{"formula": "La2Cu2GeSi", "sg": "P4mm", "xc": "DFT-r2SCAN", "density of states N(E) averaged over approximately EF ± 0.2 eV [states/eV per atom]": 0.451, "intraband plasma frequency ωp (isotropic average) [eV]": 2.264, "Drude plasma frequency for light polarized in the basal plane [eV]": 2.646, "Drude ħω_p (c-axis component) [eV]": 1.174, "ρ0λ averaged over transport directions [10⁻¹⁶ Ω m²]": 39.44, "resistivity–mean free path product in the basal plane [10⁻¹⁶ Ω m²]": 31.06}
{"formula": "CuTi2As3", "sg": "P-4m2", "xc": "DFT (LDA)", "density of states N(E) averaged over approximately EF ± 0.2 eV [states/eV per atom]": 0.546}